Simulation summary

With Meep, on r²SCAN, we obtain for Sr3CaSi8 (R32) a wire-grid extinction ratio (ER) at λ = 193 nm of 11.8 dB and a TM transmittance of the wire-grid polarizer at 193 nm of 28 %.
Calculations on hexagonal Bi2Ge2Te5 (P-3m1) (gap: HSE06, wavelength: 193, thickness: 500) with an independent-particle absorption spectrum (r²SCAN+D4, shifted to HSE06's gap) yield a calculated energy of the absorption threshold above the fundamental gap of 0.09 eV, a RI at 193 nm of 1.07 and a birefringence at 193 nm of 0.359.
With a fit to the RPA's screening (on r²SCAN's bands), we obtain for Mg1 Mo3 S4 (P-1) a screening parameter μ of 1.37 Å⁻¹.
Calculations on As1 Se2 (C2) with AMSET without the carriers' screening of phonons (r²SCAN's bands fitted to HSE06's, with spin-orbit coupling) yield an electron mobility at 600 K (AMSET) of 12 cm²/(V s), an n-type PF_max at 600 K calculated with AMSET of 15.0 μW/(cm K²), an AMSET-predicted Seebeck coefficient α at 600 K for 10¹⁹ cm⁻³ electron doping of -465 μV/K, a maximum n-type thermoelectric figure of merit at 600 K for an assumed κL of 0.65, an AMSET electron mobility along the second-best axis at 600 K of 12 cm²/(V s) and a polar optical phonon scattering rate of electrons in the pure crystal at 600 K of 118.8 per ps.